Simulation summary

an intermediate of the gas-phase oxidative addition Ru(C2H5)Cp(CO) + CH4 → RuH(C2H5)(CH3)Cp(CO), singlet, with both the old and the new bonds | ωB97X-D3(BJ) | C-H bond length (bond that breaks during the reaction): 1.14 Å | C–H Mayer BO (bond cleaved in the reaction): 0.81 | distance between the Ru and C atoms that become bonded in the reaction: 2.57 Å | Mayer bond order of the new Ru–C bond made by the reaction: 0.24 | distance between the Ru and H atoms that become bonded in the reaction: 1.87 Å | Mayer bond order of the new Ru–H bond made by the reaction: 0.18
gaseous CH2F⁺, singlet, cation of: fluoromethyl radical | ωB97X-D3(BJ) | distance from central C to ligand H: 1.097 Å | C–F separation: 1.231 Å | angle between the C–F and C–H bonds: 117 ° | angle between two C–H bonds: 126 °
reactant complex of the gas-phase abstraction Rh(acac)3 + OH → Rh(CH3C(O)CHC(CH2)O)(acac)2 + H2O, doublet; acac: acetylacetonate | ωB97X-D3(BJ) | C-H bond length (bond that breaks during the reaction): 1.10 Å | C–H Mayer BO (bond cleaved in the reaction): 0.94 | distance between the O and H atoms that become bonded in the reaction: 3.00 Å | Mayer bond order of the new O–H bond made by the reaction: 0.00
gas-phase abstraction Si(CH3)3(N(CH3)2) + CH3 → Si(CH2)(CH3)2(N(CH3)2) + CH4 | ωB97X-D3(BJ) | length of the new carbon–hydrogen bond in the second reaction product: 1.10 Å | Mayer bond order of the new C-H bond in the second product: 1.00 | Hirshfeld atomic charge of C in the second reaction product: -0.17 e